{"formula": "Sr3Sc3Ge2NbO14", "sg": "P321", "xc": "MACE-MPA-0 (machine-learned potential)", "remark": "without LO-TO splitting", "highest Γ-point phonon frequency [cm^-1]": 735}